Calculated properties

Within r2SCAN+rVV10, I/Cu(110) with 8.4 I atoms nm⁻² adsorbed on the originally clean surface (0.72 nm² surface cell) (remark: a rebuilt layer, which a real surface needn't reach; from a provisional projection) is found to have a mean I-Cu ICOHP (added I bonded to 2 Cu) of -1.49 eV and a mean I-Cu bond order ICOBI (added I bonded to 2 Cu) of 0.25.